Calculated properties

compound, space group, system, functional, remark, result
CuInSnTe₃Se, #1, -, DFT (r2SCAN), -, CuInSnTe₄–CuInSnSe₄ mixing energy (I-4 endmembers as reference) 7.682 meV/atom
TaNbNi2Al4, Cm, "(010) surface, 3.8 Å film", PET-OMat-S (machine-learned potential), -, specific surface energy 1.5 J m-2
ordered Mg₀.₅Cd₀.₅S₀.₅Se₀.₅, #6, "point defect Vac_Cd[0] (next to 1 S and 3 Se), 32-atom host supercell", DD-r²SCANH, -, calculated largest eigenvalue gap in the neighborhood of the Fermi level 2.853 eV; calculated occupied-unoccupied gap 2.853 eV
NbWS3Se, P3m1, -, GFN1-xTB (tight binding), doubtful: it relaxed to a cell whose proportions differ from the given one's by over 8%, DOS within ~0.4 eV of EF 0.530 states/eV per atom
(100)-oriented V₅Mo surface, #12, 11.0-Å-thick slab, DFT (r2SCAN), -, DOS within ~0.2 eV of EF 1.385 states/eV per atom
(010)-oriented InGa₂N₂As surface, #44, 7.3-Å-thick slab, r²SCAN+rVV10, -, DOS within ~0.2 eV of EF 0.136 states/eV per atom
(100)-oriented RuIr₅ surface, #65, 7.6-Å-thick slab, r²SCAN+SOC, -, electron work function 5.5 eV
Cu₃SbTe₄, #121, -, SOGGA, doubtful: it includes the strain energy of another functional's geometry, formation energy from the elements 0.0 eV atom⁻¹